| formula | symmetry | system | theory | remark | average change in bond distances from the unrelaxed bulk cut to the optimized geometry [%] | maximum internuclear distance across the wire [Å] |
|---|---|---|---|---|---|---|
| orthorhombic HfSi2 (hafnium disilicide) | Cmcm | free-standing 1.3 nm diameter [001] nanowire, 30 atoms/cell, cell formula Hf10Si20 | r2SCAN | - | -0.9 | 12.4 |
| TaC | Fm-3m | free-standing 1.04 nm diameter [110] nanowire, 24 atoms per repeat, as Ta12C12 | r2SCAN | - | -2.0 | 9.4 |
| hexagonal TaN (tantalum nitride) | P-6m2 | free-standing 1.56 nm diameter [2-1-10] nanowire, 52 atoms/cell, cell formula Ta26N26 | r2SCAN | magnetic here, unlike the bulk, perhaps spuriously | -1.5 | 14.1 |
| W2N | I41/amd | free-standing 0.93 nm diameter [100] nanowire, 24 atoms per repeat, as W16N8 | r2SCAN | - | 0.5 | 8.7 |